(100)-oriented intermetallic Hf₂Ir surface (I4/mmm, #139), film thickness 4.9 Å by DFT-PBEsol => calculated band gap 0.00 eV
(100)-oriented intermetallic AuCu surface (I4₁/amd, #141), film thickness 11.3 Å by vdW-DF3-opt2 => calculated band gap 0.00 eV
Ta3WMo2 (Cmmm), (100) surface, 11.5 Å film by DFT-HSE06 => calculated band gap 0.00 eV
calcium niobium nitride (Ca₂NbN₃) (C2/c, #15), (001) face, film thickness 10.5 Å by DFT-HSE06 => calculated band gap 2.58 eV
GaAl4P4As (Cm), (010) surface, 3.9 Å film by HSEsol => calculated band gap 2.82 eV
ordered SrS₀.₂₅Se₀.₇₅ (Cmmm, #65) by DFT-HSE06 => calculated band gap 3.14 eV
ordered Ba₀.₅Ca₁.₅Ge (Pmc2₁, #26) by DFT-HSE06 => calculated band gap 0.69 eV
(100)-oriented intermetallic CoAg₃Cu₂ surface (C2/m, #12), film thickness 8.2 Å by DFT-r2SCAN => calculated band gap 0.00 eV
orthorhombic LaYO3 (Pnma), (100) surface, 6.0 Å film by vdW-DF-cx => calculated band gap 3.23 eV
intermetallic CoPt₂Ni (R3̄m, #166) by HISS => calculated band gap 0.00 eV
(001)-oriented CdGa₂GeO₆ surface (C2/c, #15), film thickness 10.5 Å by DFT-PBEsol => calculated band gap 1.59 eV
niobium titanium tin sulfide (NbTi₂Sn₂S₁₀) (C2/m, #12) by PBEsol+DMFT => calculated band gap 0.00 eV
ZnMoO4 (P2/c), (110) surface, 3.6 Å film by HISS => calculated band gap 5.70 eV; vs expt.: bulk ZnMoO4 (wolframite, P2/c): band gap 3.22 eV
(100)-oriented Ba₂CrO₃F surface (P4/nmm, #129), film thickness 5.9 Å by HISS => calculated band gap 2.82 eV
(001)-oriented intermetallic MoAl surface (Fd3̄m, #227), film thickness 7.7 Å by DFT-HSE06 => calculated band gap 0.00 eV
(001)-oriented intermetallic Sr₃AgIn surface (Cmcm, #63), film thickness 11.3 Å by DFT-HSE06 => calculated band gap 0.00 eV
A15 Ta₃Pt by vdW-DF-cx => calculated band gap 0.00 eV; vs expt.: band gap 0 eV (A15, a metal, no gap)
MgPd3P (P21/m) by optB86b-vdW => calculated band gap 0.00 eV
Zr4CrZn3 (P4/mmm) by HISS => calculated band gap 0.00 eV
(110)-oriented intermetallic LaScAgGa surface (F4̄3m, #216), film thickness 5.1 Å by DFT-HSE06 (remark: doubtful: the gap is so narrow that the bands may be crossed or inverted) => calculated band gap 0.12 eV
palladium gold tin antimonide (PdAuSnSb) (P3m1, #156), (112̄0) face, film thickness 4.2 Å by DFT-r2SCAN => calculated band gap 0.00 eV
magnesium cobalt arsenide (MgCoAs) (Pnma, #62) by HISS => calculated band gap 0.00 eV
cesium ruthenium oxide (Cs₄RuO₄) (C2/m, #12), (010) face, film thickness 13.2 Å by DFT-PBEsol (remark: doubtful: the gap is so narrow that the bands may be crossed or inverted) => calculated band gap 0.07 eV
Ir2Ni5Ga (Fmmm), (110) surface, 6.3 Å film by HSE12s => calculated band gap 0.00 eV